Computed values

Calculations on Zr4N4BrClI2 (Fmm2) with HSE06+D3 yield an excess enthalpy over a mechanical mixture of Pmm2 Zr2N2BrI and Pmm2 Zr2N2ClI of -0.285 meV atom⁻¹.